Calculated properties

When BeCd2Te3 [P3m1] is calculated with GW (G₀W₀@r²SCAN), the calculated band gap is 2.09 eV.